Simulation summary

| Formula | Case | Functional | Remark | Result |
|---|---|---|---|---|
| amorphous Si3N4 surface with 4.3 NH2 nm⁻² and 4.3 NH nm⁻² | reaction [C5H7O2]* + Ru(chd)(CO)3 → [C5H7O2]Ru(chd)(CO)2* + CO (Ru(chd)(CO)3 = tricarbonyl(1,3-cyclohexadiene)ruthenium) at a full inhibitor layer of acetylacetone (enol) (bound by Hacac + NH2* → C5H7O2* + NH3; 3.4 per nm²), 1.16 nm² slab cell, gas phase at 10 Pa | transition-state theory on HSE06-D3(BJ)//r2SCAN+rVV10 | not checked against measurements; its edge-sharing tetrahedra may be unusually reactive; one patch of a glass that a learned potential made; the slab has a lower form; with estimated vibrations | −kB d ln k_des/d(1/T) of the gaseous product at 250 °C 0.16 eV; lg(k_des/s⁻¹) for gaseous product desorption, T = 250 °C 12.4 |
| elementary step NH2* → NH* + H* at the Al/Co-terminated (110) surface of CoAl | - | harmonic transition-state theory on rev-vdW-DF2 | this method missed its lab check on barriers | 200 °C forward rate constant, log10(k/s⁻¹) 9.3; 300 °C forward rate constant, log10(k/s⁻¹) 10.0; 400 °C forward rate constant, log10(k/s⁻¹) 10.5; 300 °C reverse rate constant per site at unit coverages, log10(k/s⁻¹) 3.3 |